Simulation summary

HSE06 hybrid DFT predicts that Hf3O3N2 (#166) has a calculated smallest direct gap of 4.07 eV, a density of 11.05 g/cm^3 and an energy relative to competing phases of 215 meV/atom.

r2SCAN meta-GGA gives ScW3C (#123) a shear modulus of elasticity of 128 GPa and a Young's modulus (Y) of 329 GPa.

r2SCAN meta-GGA gives MgRhIn (P-62m) a density of 7.55 g/cm^3, an energy relative to competing phases of 89 meV/atom, a cohesive energy per atom of 3.61 eV/atom and a DOS(EF) of 0.39 per eV per atom.

HSE06 hybrid DFT gives Cu7MgGe8O24 (#10) a calculated Eg of 3.94 eV.

Boltzmann equation in the hybrid HSE06 predicts that Pb2CuGaO4 (#14) (temperature: 300) has a direction-averaged lattice thermal conductivity κ_lat at room temperature from the HSE06 phonon BTE of 0.82 W/mK, a HSE06-BTE phonon thermal conductivity at room temperature, minimised over all directions of 0.53 W/mK, a lattice thermal conductivity anisotropy ratio κ_max/κ_min at room temperature (BTE, HSE06) of 2.08, a HSE06 average phonon linewidth-to-frequency ratio at room temperature of 4.5 % and an off-diagonal share of the phonon thermal conductivity at room temperature calculated with HSE06 of 32 %.

phonons at Γ and the response to a field (r²SCAN) gives RbZr2N3 (#164) (temperature: 300, bands: hse06, carriers: electrons, doping: 19) a DC dielectric constant specified in the AMSET settings of 39.5 and an effective polar-optical-phonon (POP) energy of 60 meV.

r²SCAN+rVV10 predicts that KGaAl2SnP4 (#186) has a mean atomic volume of 22.9 A^3/atom.

r²SCAN+rVV10 predicts that Si2Te3 (#178) has a cutoff MFP giving half of the total lattice thermal conductivity at room temperature by the BTE with the r2SCAN meta-GGA of 12.0 nm and a four-phonon (4ph) share of scattering among the phonons responsible for heat transport at room temperature from the Peierls–Boltzmann equation in r2SCAN of 18.3 %.